Simulation summary

[r2SCAN] BiReO4 [#63]: bulk modulus = 148 GPa
[r2SCAN] UO3 (uranic oxide) [#10]: bulk modulus = 46 GPa
[r2SCAN+rVV10] Tl2Cu3O4 [Cmmm]: bulk modulus = 60 GPa
[r2SCAN] SrNiAs [#187]: bulk modulus = 75 GPa
[r2SCAN] ScInF6 [#148]: bulk modulus = 13 GPa
[r2SCAN+rVV10] KMn2P2 [I4/mmm]: bulk modulus = 34 GPa
[PBE] Nb6InSn [F4132]: bulk modulus = 159 GPa
[PBE] ScNiAl [Cmcm]: bulk modulus = 113 GPa
[r2SCAN+U] NiAl2SiO6 [R3]: bulk modulus = 252 GPa
[r2SCAN+rVV10] tetragonal silver monoiodide: bulk modulus = 18 GPa; vs measured: AgI (B4, P63mc): bulk modulus = 24 GPa (295 K)
[r2SCAN] NiBe5 [F-43m], no spin: bulk modulus = 149 GPa
[r2SCAN] YbLuMg2 [Fm-3m]: bulk modulus = 39 GPa
[r2SCAN] PtO (platinous oxide) [#131]: bulk modulus = 211 GPa
[r2SCAN+U] NiB2O4 [C2]: bulk modulus = 196 GPa
[r2SCAN+rVV10] Sm3TiSb5 [#193]: bulk modulus = 73 GPa
[r2SCAN+rVV10] CsMgPdF5 [#74]: bulk modulus = 51 GPa
[r2SCAN] Ni2Ga3Bi [P-3m1], no spin: bulk modulus = 52 GPa
[r2SCAN] TaB3 [#166]: bulk modulus = 258 GPa
[r2SCAN] BaSrTa2O6 [#123]: bulk modulus = 198 GPa
[r2SCAN] double perovskite Na2LiAlH6: bulk modulus = 37 GPa
[r2SCAN+U] Al2CrMoO6 [R3]: bulk modulus = 233 GPa
[r2SCAN] TiCrAl6 [#123]: bulk modulus = 110 GPa
[r2SCAN+rVV10] Cu3TaTe4 (copper tantalum telluride) [#215]: bulk modulus = 38 GPa
[r2SCAN] Y2CoGa8 [P4/mmm]: bulk modulus = 86 GPa